Simulation summary

a mean-field microkinetic model on rev-vdW-DF2 (worse than guessing on published processes) predicts that thermal atomic layer deposition of RuSi from sequential pulses of Ru(CO)5 and then SiH4 on the Ru/Si-terminated (110) surface of CsCl-type RuSi (doses: 10 Pa for 2 s then 100 Pa for 10 s, with 5 s purges) (remark: this model missed its lab check; growth from the precursor alone may be false; the model has no sink for the precursor's carbon, so any that stays limits growth; unlimited, CVD-like growth from an endless supply of gas, off the film's composition, with solid C favoured) has a net Ru deposition per ALD cycle at 200 °C of 260 atoms/nm², a net Si deposition per ALD cycle at 200 °C of 400 atoms/nm², a net Ru deposition per ALD cycle at 400 °C of 130000 atoms/nm² and a net Si deposition per ALD cycle at 400 °C of 200000 atoms/nm².